{"compound": "GaSe", "space_group": "Fm3̄m, #225", "method": "PBE+D3(BJ)", "E_form [eV atom⁻¹]": -0.4, "measured": "GaSe (phase not stated): formation enthalpy = -38 kcal/mol, or -0.824 eV/atom (298 K)"}
{"compound": "MgZnHf₂O₆", "space_group": "R3, #146", "method": "PBE", "remark": "doubtful: it includes the strain energy of another functional's geometry", "E_form [eV atom⁻¹]": -2.8}
{"compound": "Bi₃SbSTe₅", "space_group": "P1, #1", "method": "PBEsol+D3(BJ)", "remark": "doubtful: it includes the strain energy of another functional's geometry", "E_form [eV atom⁻¹]": -0.2}
{"compound": "hexagonal NiSe", "space_group": "P6₃/mmc, #194", "method": "SevenNet-l3i5 (machine-learned potential)", "remark": "doubtful: it includes the strain energy of another functional's geometry", "E_form [eV atom⁻¹]": -0.2, "measured": "NiSe (phase not stated): formation enthalpy = -74.893 kJ/mol"}
{"compound": "CaCN₂", "space_group": "R3̄m, #166", "method": "PBEsol", "directional harmonic mean hole mass ⟨1/mh*⟩⁻¹ [m_0]": 0.859}
{"compound": "SbGaSe₂Te", "system": "sheet", "method": "WC", "remark": "doubtful", "electron affinity [eV]": 4.4}
{"compound": "Al5PAs4", "space_group": "I-4", "system": "-4.5% biaxial strain in the (001) plane", "method": "PBE", "energy difference ΔE with respect to the unstrained lattice [meV atom⁻¹]": 35.95, "avg. in-plane stress (+ = tension) [GPa]": -5.839}
{"compound": "Y₂InGaO₆", "space_group": "P6̄m2, #187", "system": "in the Sc₂InGaO₆ lattice", "method": "PBEsol", "calculated minimum direct band gap [eV]": 3.021}
{"compound": "Cd3Zn3S5Se", "space_group": "P3m1", "method": "HSE06@PBE", "calculated bandgap [eV]": 2.2}
{"compound": "Cd₂SSe", "space_group": "P3m1, #156", "method": "PBEsol", "remark": "doubtful: it includes the strain energy of another functional's geometry", "E_form [eV atom⁻¹]": -0.6}
{"compound": "TaGeSi", "space_group": "P3₂12, #153", "system": "under biaxial strain of +1% in the (112̄0) plane", "method": "PBEsol", "(112̄0) out-of-plane strain [%]": -0.472}
{"compound": "HgZn3Se2Te2", "space_group": "Pmm2", "system": "+1.5% uniaxial strain along [100], other dimensions held", "method": "PBEsol+D3(BJ)", "conduction-band effective mass [m_0]": 0.04}